{"compound": "rhombohedral ordered Na0.5Li0.5SnCl3", "space_group": "R3", "method": "PET-MAD-S 1.6 (machine-learned potential)", "remark": "without LO-TO splitting", "highest Γ-point phonon frequency [cm^-1]": 277}
{"compound": "orthorhombic ordered InP0.2Sb0.8", "space_group": "Imm2", "method": "r2SCAN meta-GGA", "ΔE_f [eV/atom]": -0.25}
{"compound": "tetragonal ordered CaMgSn0.75Ge0.25", "space_group": "I4mm", "method": "r2SCAN+SOC", "ΔE_f [eV/atom]": -0.62}
{"compound": "rhombohedral Mg3N2", "space_group": "R-3c", "system": "at 4 GPa", "method": "DFT (PBEsol)", "remark": "without LO-TO splitting", "highest Γ-point phonon frequency [cm^-1]": 580}